[PET-OMAD-S (machine-learned potential)] Na2Mg2CSe in Pmm2: lowest zone-center optical phonon frequency (negative if imaginary) = -84.21 1/cm
[PET-OMat-S (machine-learned potential)] tetragonal lead(II) titanate in P4mm, -0.8% strain applied along the [001] axis: lowest zone-center optical phonon frequency (negative if imaginary) = 94.10 1/cm
[DFT-PBE] w-BN in P63mc, +3% biaxial strain in the (0001) plane: lowest zone-center optical phonon frequency (negative if imaginary) = 469.5 1/cm, average ε_∞ = 4.609 [experimental value: unstrained BN (phase not stated): electronic permittivity 4.5 (optical dielectric constant)]
[MACE-MPA-0 (machine-learned potential)] hafnium germanate in P4/mmm: lowest zone-center optical phonon frequency (negative if imaginary) = -318.5 1/cm